Compound & Symmetry & System & Method & Result & experimental value \\
\hline
Cu5S4 & I-42m & - & r2SCAN & volumetric mass density 5.03 g/cm³; energy relative to the most stable decomposition products 5 meV atom⁻¹; cohesive energy 3.75 eV/atom; total DOS at the Fermi energy 0.65 per eV per atom & - \\
orthorhombic TbRuCu & Imma & - & r2SCAN+rVV10 & volumetric mass density 10.73 g/cm³; energy relative to the most stable decomposition products -17 meV atom⁻¹; total DOS at the Fermi energy 0.56 per eV per atom & - \\
rocksalt lead polonide & - & - & optB86b-vdW & volumetric mass density 9.47 g/cm³; energy relative to the most stable decomposition products -117 meV atom⁻¹ & density 9.6 g/cm³ (halite) \\
trigonal Sc$_3$Sb$_2$Se & P$\bar{3}$m1 & - & r2SCAN & volumetric mass density 5.34 g/cm³; energy relative to the most stable decomposition products 24 meV atom⁻¹; cohesive energy 4.63 eV/atom; total DOS at the Fermi energy 0.33 per eV per atom & - \\
perovskite ErVO$_3$ & - & - & HSE06 & volumetric mass density 8.04 g/cm³; energy relative to the most stable decomposition products -21 meV atom⁻¹ & - \\
monoclinic Y$_2$Sc$_3$Rh$_2$ & C2/c & - & r2SCAN & volumetric mass density 5.34 g/cm³; energy relative to the most stable decomposition products 15 meV atom⁻¹; cohesive energy 5.07 eV/atom; total DOS at the Fermi energy 1.04 per eV per atom & - \\
tetragonal Fe$_6$AlGe & P4/mmm & - & r2SCAN & volumetric mass density 7.88 g/cm³; cohesive energy 4.46 eV/atom & - \\
monoclinic Y$_{24}$AgAl$_7$O$_{48}$ & Cm & spin-paired calculation & r2SCAN & volumetric mass density 5.06 g/cm³; cohesive energy 6.91 eV/atom & - \\